Calculated properties

DFT-LDA gives Zr3Ti3NiAl2 [Amm2] an average DOS within approximately ±0.4 eV of the Fermi level of 1.084 states/eV per atom. MACE-MPA-0 (machine-learned potential) predicts that neutral Si_V in VCoSi [F-43m] (24-atom cell, from the pure elements) has a ΔEf of 0.63 eV. GGA-PBE gives ordered SnGe1.5Si0.5N4 [C2] a unit cell dimension a of 9.988 angstrom, a b lattice parameter of 6.957 angstrom and a lattice parameter c of 7.056 angstrom. DFT-LDA predicts that the (11-20) surface of ordered Mg0.5Zn0.5Se [R3m] (8.2 Å film) has a VBM depth below vacuum of 6.04 eV.